r2SCAN+rVV10 predicts that an orthorhombic (Pca2_1) Hf0.5Zr0.5O2(001) ferroelectric capacitor with Mo(110) electrodes at zero bias (8 cation planes thick, ordered alloy, bcc Mo strained to fit the film, abrupt single-domain model, polarization counted from cubic fluorite, with Mo in place of all the outermost cations and 1 O added for each outermost cation at its top interface, at the bottom electrode) (remark: this method missed its lab check; sensitive to spin; includes any change in the interface's bonding) has an n-type Schottky barrier for P away from the electrode relative to P toward it of 0.22 eV and an eff. screening length of 0.020 Å. LDA on r2SCAN+rVV10 geometries predicts that a short-circuited TiN(111)/Hf0.5Zr0.5O2(001)/TiN(111) capacitor with a polar Pca2_1 film and Ti-terminated electrodes (8 cation planes thick, ordered alloy, rock-salt TiN strained to fit the film, abrupt single-domain model, polarization counted from cubic fluorite, with Hf in place of all the outermost cations at its top interface, at the bottom electrode) (remark: the same calculation in r2SCAN+rVV10 missed its lab check; includes any change in the interface's bonding) has an n-type Schottky barrier for P away from the electrode relative to P toward it of 0.41 eV. TASK on r2SCAN+rVV10 geometries gives an orthorhombic (Pca2_1) HfO2(001) ferroelectric capacitor with W(110) electrodes at zero bias (8 cation planes thick, bcc W strained to fit the film, abrupt single-domain model, polarization counted from cubic fluorite, with 1 O removed for each outermost cation at its top interface, at the bottom electrode) (remark: the same calculation in r2SCAN+rVV10 missed its lab check; includes any change in the interface's bonding) an n-type Schottky barrier for P away from the electrode relative to P toward it of -0.81 eV.